{"formula": "amorphous InGaZnO4 cooled from the melt at 270 K/ps", "case": "In atom (bonded to 6 O; 3.82 Å from the defect) at interstitial H (charge -1; as H on metal; nearest metals In at 1.8 Å, In at 1.9 Å, In at 2.6 Å, Zn at 3.2 Å and In at 3.6 Å)", "xc": "HSE06 on r²SCAN geometries", "remark": "such values missed their lab check, which had only other elements; a learned potential made the glass; usually not the lowest form at this charge", "¹¹⁵In C_Q [MHz]": -194}
{"formula": "Ca+V co-substituted rocksalt AlN (cation-site fractions: 4.17% Ca, 2.08% V)", "case": "no applied stress, one SQS realization with cell contents Al45Ca2VN48", "xc": "r²SCAN+rVV10", "remark": "the same calculation in HSE06 missed its lab check", "theoretical band gap E_g (counting any defect levels) [eV]": 0.79}
{"formula": "La-doped polar orthorhombic Hf0.5Zr0.5O2 (Pca2₁) with La on 6.25% of cation sites and charge-compensating vacancies on 1.56% of O sites", "case": "-1% biaxially strained (001) film, disorder represented by a single Hf15Zr15La2O63 SQS, concerted polarization flip, polar and spacer layers exchanging roles", "xc": "HSE06 on r²SCAN+rVV10 geometries", "remark": "not checked against measurements", "energy barrier for polarization reversal [meV per formula unit]": 53.2}
{"formula": "bare Cu(100)", "case": "ordered monolayer of the amine C8H19N (R-NH2 → RNH2*, R = octyl), 5.26 molecules per nm², 2 per cell", "xc": "BEEF-vdW on rev-vdW-DF2 geometries", "remark": "this kind of calculation missed its lab check; such changes were mostly too negative", "overlayer-induced change in work function ΔW [eV]": -2.80}
{"formula": "non-crystalline In2O3", "case": "In atom (bonded to 6 O; 3.98 Å from the defect) at an O vacancy (charge 0; the missing O was bonded to 3 In; nearest metals In at 1.9 Å, In at 2.4 Å, In at 3.1 Å, In at 3.7 Å and In at 3.8 Å)", "xc": "r2SCAN", "remark": "such values missed their lab check, which had only other elements; a learned potential made the glass; the structure isn't a minimum in HSE06; it may ionize in a larger cell; includes a lasting rearrangement of the glass", "¹¹⁵In C_Q [MHz]": -157, "EFG asymmetry parameter η": 0.74}
{"formula": "tetragonal (P42/nmc) ZrO2 with Ge on 6.25% of the cation sites", "case": "clamped to the polar phase's (111) plane at -2% biaxial strain, in its own lowest orientation, one quasi-random Zr30Ge2O64 cell", "xc": "PBEsol", "remark": "not checked against measurements", "average ion-clamped dielectric constant ε_∞": 5.46}
{"formula": "bare Rh(111) slab", "case": "C atom (bonded to 2 F, and to 2 Rh of the surface) of intact adsorbed CF2, adsorbed at an areal density of 1.01/nm²", "xc": "r²SCAN ΔSCF on r²SCAN+rVV10 geometries", "remark": "not checked against measurements", "ΔBE(C 1s) vs. C bonded to 2 F in gas-phase CF2, after adding the work function Φ of the adsorbate-free surface [eV]": -6.14, "initial-state component of the C 1s XPS chemical shift with respect to C coordinated by 2 F in gaseous CF2, after addition of the adsorbate-free substrate's work function [eV]": -0.30, "screening contribution to the C 1s binding energy shift with respect to C bound to 2 F in gaseous CF2, with the work function of the adsorbate-free surface added [eV]": -5.84}
{"formula": "Langmuir–Hinshelwood step cyclo[C(CHCH3)CHCH(O)CHCH](a) + O(a) → cyclo[C(CCH3)CHCH(O)CHCH](a) + OH(a) over Ru(10-11)", "xc": "RPBE//rev-vdW-DF2", "remark": "not checked against measurements", "reaction energy at infinite separation of the adsorbed species [eV]": 0.40}